an isolated pair of neutral B and W atoms, lowest electronic state found, relative to the separate atoms; scalar-relativistic MP2 (remark: not checked against measurements); interaction energy (0.45 Å apart): 789.8 eV; interaction energy (0.5 Å apart): 574.8 eV; interaction energy (0.6 Å apart): 322.0 eV
He–Rb pair (neutral atoms, isolated), lowest electronic state found, relative to the separate atoms; scalar-relativistic LDA (remark: not checked against measurements); interaction energy (0.7 Å apart): 75.84 eV; interaction energy (0.8 Å apart): 50.35 eV; interaction energy (0.9 Å apart): 34.89 eV; interaction energy (1 Å apart): 24.75 eV; interaction energy (1.1 Å apart): 17.72 eV; interaction energy (1.2 Å apart): 12.67 eV
Se–Te pair (neutral atoms, isolated), lowest electronic state found, relative to the separate atoms; scalar-relativistic PBE0 (remark: not checked against measurements); interaction energy (0.7 Å apart): 872.3 eV; interaction energy (0.8 Å apart): 530.9 eV; interaction energy (0.9 Å apart): 326.1 eV; interaction energy (1 Å apart): 206.2 eV; interaction energy (1.1 Å apart): 134.3 eV; interaction energy (1.2 Å apart): 89.01 eV
Ne–Pt pair (neutral atoms, isolated), lowest electronic state found, relative to the separate atoms; scalar-relativistic CCSD(T) (remark: not checked against measurements); interaction energy (0.7 Å apart): 366.8 eV; interaction energy (0.8 Å apart): 222.6 eV
S–Cu pair (neutral atoms, isolated), lowest electronic state found, relative to the separate atoms; scalar-relativistic PBE0 (remark: not checked against measurements); interaction energy (0.2 Å apart): 8806.0 eV; interaction energy (0.25 Å apart): 5502.3 eV; interaction energy (0.3 Å apart): 3583.9 eV; interaction energy (0.35 Å apart): 2401.6 eV; interaction energy (0.4 Å apart): 1666.6 eV; interaction energy (0.45 Å apart): 1199.3 eV
Pd–W pair (neutral atoms, isolated), lowest electronic state found, relative to the separate atoms; scalar-relativistic MP2 (remark: not checked against measurements); interaction energy (0.9 Å apart): 390.1 eV; interaction energy (1 Å apart): 234.0 eV
Cs–Ir pair (neutral atoms, isolated), lowest electronic state found, relative to the separate atoms; scalar-relativistic LDA (remark: not checked against measurements); interaction energy (0.4 Å apart): 8869.8 eV; interaction energy (0.45 Å apart): 6174.9 eV; interaction energy (0.5 Å apart): 4453.7 eV; interaction energy (0.6 Å apart): 2473.8 eV; interaction energy (0.7 Å apart): 1424.3 eV; interaction energy (0.8 Å apart): 849.9 eV
Mn–Co pair (neutral atoms, isolated), lowest electronic state found, relative to the separate atoms; scalar-relativistic CCSD(T) (remark: not checked against measurements; less sure, as one determinant describes the pair poorly); interaction energy (1.4 Å apart): 8.106 eV; interaction energy (1.5 Å apart): 4.962 eV; interaction energy (1.6 Å apart): 3.224 eV; interaction energy (1.8 Å apart): 1.551 eV
K–Cr pair (neutral atoms, isolated), lowest electronic state found, relative to the separate atoms; scalar-relativistic ωB97M-V (remark: not checked against measurements); interaction energy (0.5 Å apart): 910.1 eV; interaction energy (0.6 Å apart): 533.1 eV; interaction energy (0.7 Å apart): 306.0 eV; interaction energy (0.8 Å apart): 179.8 eV; interaction energy (0.9 Å apart): 114.1 eV; interaction energy (1 Å apart): 76.38 eV
an isolated pair of neutral Mn and Ir atoms, lowest electronic state found, relative to the separate atoms; scalar-relativistic ωB97M-V (remark: not checked against measurements; lacks spin-orbit coupling, which matters here); interaction energy (1 Å apart): 137.8 eV; interaction energy (1.1 Å apart): 82.42 eV; interaction energy (1.2 Å apart): 48.59 eV; interaction energy (1.3 Å apart): 28.37 eV; interaction energy (1.4 Å apart): 16.45 eV; interaction energy (1.5 Å apart): 9.526 eV
B–Tc pair (neutral atoms, isolated), lowest electronic state found, relative to the separate atoms; scalar-relativistic r²SCAN (remark: not checked against measurements; r2SCAN's free Tc atom has a configuration that isn't the lowest in CCSD(T)); interaction energy (1.3 Å apart): 2.041 eV; interaction energy (1.4 Å apart): -1.081 eV; interaction energy (1.5 Å apart): -2.872 eV
Na–Ba pair (neutral atoms, isolated), lowest electronic state found, relative to the separate atoms; scalar-relativistic r²SCAN (remark: not checked against measurements); interaction energy (0.5 Å apart): 1150.5 eV; interaction energy (0.6 Å apart): 682.5 eV; interaction energy (0.7 Å apart): 419.2 eV; interaction energy (0.8 Å apart): 258.6 eV; interaction energy (0.9 Å apart): 163.8 eV; interaction energy (1 Å apart): 108.4 eV
As–Se pair (neutral atoms, isolated), lowest electronic state found, relative to the separate atoms; scalar-relativistic r²SCAN (remark: not checked against measurements); interaction energy (1.2 Å apart): 51.21 eV; interaction energy (1.3 Å apart): 32.13 eV; interaction energy (1.4 Å apart): 19.25 eV; interaction energy (1.5 Å apart): 10.59 eV; interaction energy (1.6 Å apart): 4.848 eV; interaction energy (1.8 Å apart): -1.182 eV
Nb–I pair (neutral atoms, isolated), lowest electronic state found, relative to the separate atoms; scalar-relativistic r²SCAN (remark: not checked against measurements); interaction energy (1.4 Å apart): 56.72 eV; interaction energy (1.5 Å apart): 37.80 eV; interaction energy (1.6 Å apart): 24.58 eV; interaction energy (1.8 Å apart): 9.344 eV; interaction energy (2 Å apart): 1.905 eV; interaction energy (2.2 Å apart): -1.539 eV
I–Tl pair (neutral atoms, isolated), lowest electronic state found, relative to the separate atoms; scalar-relativistic r²SCAN (remark: not checked against measurements; lacks spin-orbit coupling, which matters here); interaction energy (1.2 Å apart): 154.6 eV; interaction energy (1.3 Å apart): 101.4 eV; interaction energy (1.4 Å apart): 67.10 eV; interaction energy (1.5 Å apart): 44.55 eV; interaction energy (1.6 Å apart): 29.41 eV; interaction energy (1.8 Å apart): 11.96 eV
Ni–Br pair (neutral atoms, isolated), lowest electronic state found, relative to the separate atoms; scalar-relativistic PBE0 (remark: not checked against measurements); interaction energy (2 Å apart): -3.157 eV
an isolated pair of neutral F atoms, lowest electronic state found, relative to the separate atoms; scalar-relativistic r²SCAN (remark: not checked against measurements); interaction energy (1.3 Å apart): -1.470 eV
an isolated pair of neutral C and Os atoms, lowest electronic state found, relative to the separate atoms; scalar-relativistic MP2 (remark: not checked against measurements; lacks spin-orbit coupling, which matters here); interaction energy (0.8 Å apart): 122.2 eV; interaction energy (0.9 Å apart): 67.09 eV; interaction energy (1 Å apart): 35.56 eV; interaction energy (1.1 Å apart): 17.12 eV; interaction energy (1.2 Å apart): 6.017 eV; interaction energy (1.3 Å apart): -0.752 eV
an isolated pair of neutral Tc and Rh atoms, lowest electronic state found, relative to the separate atoms; scalar-relativistic MP2 (remark: not checked against measurements; far from CCSD(T), as second order isn't enough); interaction energy (1.4 Å apart): 18.69 eV; interaction energy (1.5 Å apart): 7.946 eV; interaction energy (1.6 Å apart): 1.513 eV; interaction energy (1.8 Å apart): -3.544 eV; interaction energy (2 Å apart): -4.914 eV
Ne–Cs pair (neutral atoms, isolated), lowest electronic state found, relative to the separate atoms; scalar-relativistic Hartree-Fock (remark: not checked against measurements); interaction energy (0.2 Å apart): 9739.1 eV; interaction energy (0.25 Å apart): 6007.4 eV; interaction energy (0.3 Å apart): 3994.4 eV; interaction energy (0.4 Å apart): 1986.0 eV; interaction energy (0.45 Å apart): 1438.4 eV; interaction energy (0.5 Å apart): 1066.1 eV
F–Ta pair (neutral atoms, isolated), lowest electronic state found, relative to the separate atoms; scalar-relativistic Hartree-Fock (remark: not checked against measurements); interaction energy (0.2 Å apart): 10257.1 eV; interaction energy (0.25 Å apart): 6282.7 eV; interaction energy (0.3 Å apart): 4065.1 eV; interaction energy (0.35 Å apart): 2698.4 eV; interaction energy (0.4 Å apart): 1852.4 eV; interaction energy (0.45 Å apart): 1313.9 eV
an isolated pair of neutral Te and Pt atoms, lowest electronic state found, relative to the separate atoms; scalar-relativistic Hartree-Fock (remark: not checked against measurements; lacks spin-orbit coupling, which matters here); interaction energy (1.2 Å apart): 139.8 eV; interaction energy (1.3 Å apart): 90.29 eV; interaction energy (1.4 Å apart): 57.38 eV; interaction energy (1.5 Å apart): 36.10 eV; interaction energy (1.6 Å apart): 22.29 eV; interaction energy (1.8 Å apart): 7.530 eV
Si–Cr pair (neutral atoms, isolated), lowest electronic state found, relative to the separate atoms; scalar-relativistic CCSD(T) (remark: not checked against measurements; less sure, as one determinant describes the pair poorly); interaction energy (0.7 Å apart): 267.8 eV
Ca–Ag pair (neutral atoms, isolated), lowest electronic state found, relative to the separate atoms; scalar-relativistic CCSD(T) (remark: not checked against measurements); interaction energy (0.7 Å apart): 553.0 eV; interaction energy (0.8 Å apart): 325.1 eV; interaction energy (0.9 Å apart): 199.5 eV; interaction energy (1 Å apart): 127.3 eV; interaction energy (1.1 Å apart): 83.21 eV; interaction energy (1.2 Å apart): 55.05 eV
In–Os pair (neutral atoms, isolated), lowest electronic state found, relative to the separate atoms; scalar-relativistic LDA (remark: not checked against measurements); interaction energy (0.9 Å apart): 446.2 eV; interaction energy (1 Å apart): 279.1 eV
Ru–Xe pair (neutral atoms, isolated), lowest electronic state found, relative to the separate atoms; scalar-relativistic r²SCAN (remark: not checked against measurements); interaction energy (2.4 Å apart): 0.804 eV; interaction energy (2.6 Å apart): 0.385 eV; interaction energy (2.8 Å apart): 0.125 eV; interaction energy (3 Å apart): 0.017 eV; interaction energy (3.25 Å apart): -0.029 eV
Mo–Xe pair (neutral atoms, isolated), lowest electronic state found, relative to the separate atoms; scalar-relativistic ωB97M-V (remark: not checked against measurements); interaction energy (2.4 Å apart): 1.673 eV; interaction energy (2.6 Å apart): 0.814 eV; interaction energy (2.8 Å apart): 0.406 eV; interaction energy (3 Å apart): 0.211 eV; interaction energy (3.25 Å apart): 0.100 eV; interaction energy (3.5 Å apart): 0.053 eV
H–Al pair (neutral atoms, isolated), lowest electronic state found, relative to the separate atoms; scalar-relativistic CCSD(T) (remark: not checked against measurements); interaction energy (0.25 Å apart): 216.3 eV; interaction energy (0.3 Å apart): 149.0 eV; interaction energy (0.35 Å apart): 108.4 eV; interaction energy (0.4 Å apart): 82.30 eV; interaction energy (0.45 Å apart): 64.49 eV; interaction energy (0.5 Å apart): 51.38 eV
an isolated pair of neutral Mo atoms, lowest electronic state found, relative to the separate atoms; scalar-relativistic MP2 (remark: not checked against measurements; far from CCSD(T), as second order isn't enough); interaction energy (2 Å apart): -9.166 eV
Na–Xe pair (neutral atoms, isolated), lowest electronic state found, relative to the separate atoms; scalar-relativistic MP2 (remark: not checked against measurements); interaction energy (0.2 Å apart): 10464.0 eV; interaction energy (0.25 Å apart): 6456.3 eV; interaction energy (0.3 Å apart): 4298.8 eV; interaction energy (0.4 Å apart): 2131.8 eV; interaction energy (0.45 Å apart): 1544.1 eV; interaction energy (0.5 Å apart): 1146.5 eV
Ti–Kr pair (neutral atoms, isolated), lowest electronic state found, relative to the separate atoms; scalar-relativistic Hartree-Fock (remark: not checked against measurements); interaction energy (0.6 Å apart): 788.0 eV; interaction energy (0.7 Å apart): 492.5 eV; interaction energy (0.8 Å apart): 317.8 eV; interaction energy (0.9 Å apart): 206.3 eV; interaction energy (1 Å apart): 136.1 eV; interaction energy (1.1 Å apart): 91.87 eV
Tc–Te pair (neutral atoms, isolated), lowest electronic state found, relative to the separate atoms; scalar-relativistic CCSD(T) (remark: not checked against measurements; less sure, as one determinant describes the pair poorly); interaction energy (1.4 Å apart): 49.22 eV